Within r2SCAN on HSE06 geometries, a substitutional germanium dopant next to the cobalt interstitial in silicon (Si) (charge +1, spin 1, about C2v symmetry, nucleus: Si with 3 Si at 2.35 to 2.39 Å, 1 Ge at 2.43 Å and 1 Co at 2.44 Å, 2.44 Å from the atom with the most spin, mean of 2 alike) is found to have a spin density integrated over the atom's Voronoi cell of 0.045 electrons.